DFT results

With r²SCAN, we obtain for Zn-doped SiGe (F-43m, 6.25% of Ge sites substituted, 1.5×10²¹ cm⁻³) (long-range-ordered alloy, regularly spaced neutral dopants, constrained to the pristine r2SCAN cell, no SO coupling) (remark: not checked against measurements) a shift on doping of the lowest level into which the valence band edge splits of -0.840 eV, a spectral weight of the lowest level into which the valence band edge splits of 12 %, a shift on doping of the second-lowest level into which the valence band edge splits of 0.378 eV and a spectral weight of the second-lowest level into which the valence band edge splits of 86 %.